compound & symmetry & case & theory & remark & result \\
\hline
trigonal TaSn$_3$S$_5$Te$_3$ & P3m1 & - & r2SCAN+D3(BJ) & - & ΔH$_f$ -0.32 eV/atom \\
orthorhombic Ni-In-Bi compound Ni$_2$In$_3$Bi & Fmm2 & - & HSE06 & - & atomic volume 19.2 A^3/atom \\
monoclinic Nb-W-Mo compound NbW$_2$Mo$_4$ & C2/m & - & r2SCAN & - & DOS near E$_F$ (about ±0.2 eV) 0.452 states/eV per atom \\
Li2PtH6 & Fm-3m & +2% uniaxial strain along [110] & DD-RSH-CAM & - & calculated lowest direct band-gap energy E$_{dir}$ 6.324 eV \\
orthorhombic scandium gallium aluminum phosphide (Sc$_3$Ga$_2$Al$_3$P$_8$) & Cmm2 & biaxially strained by -1.6% in the (001) plane & PBEsol & - & atomic volume 21.9 A^3/atom \\
orthorhombic calcium lead tin oxide (CaPbSn$_2$O$_6$) & Pmm2 & - & r2SCAN & - & calculated electronic band gap 2.17 eV \\
NpMn2Si2 & I4/mmm & - & PBEsol & - & atomic volume 14.8 A^3/atom \\
monoclinic tin lead silicide (Sn$_2$Pb$_7$Si) & Cm & - & PET-OMAD-S (machine-learned potential) & - & ΔH$_f$ 0.26 eV/atom \\
orthorhombic Sr-Li-Pt compound SrLi$_2$Pt & Cmcm & - & PBEsol & - & Θ$_D$ (elastic) 202.9 K \\
Sr3As2 & R-3c & - & PET-OMat-S (machine-learned potential) & - & atomic volume 37.7 A^3/atom \\
monoclinic Ni-Au-Sn compound Ni$_3$Au$_3$Sn$_2$ & Pm & biaxially strained by +1.6% in the (001) plane & PET-OMat-S (machine-learned potential) & - & E$_{strained}$ − E$_{unstrained}$ 3.258 meV per atom; average in-plane normal stress (+ tensile, − compressive) 1.971 GPa \\
monoclinic copper niobium oxide (CuNbO$_3$) & C2/m & +1% strain applied along the [001] axis & PBEsol & doubtful & electron effective mass m* 1.98 m_0 \\
monoclinic ZnHg$_4$Se$_2$Te$_3$ & C2/m & - & PBEsol & - & atomic volume 24.7 A^3/atom \\
3R-TaSe$_2$ & - & at 8 gigapascals & rVV10 & - & DOS near E$_F$ (about ±0.2 eV) 0.788 states/eV per atom; average v$_F$ 2.873 10⁵ m/s \\
orthorhombic Sc-Ta-Fe compound Sc$_2$TaFe & Imm2 & - & r2SCAN & - & speed of sound (shear waves, polycrystal) 3.000 km s⁻¹; Θ$_D$ (elastic) 377.4 K \\
trigonal HfSn$_4$S$_4$Se$_6$ & P3m1 & biaxially strained by +1% in the (0001) plane & LDA & - & atomic volume 23.4 A^3/atom \\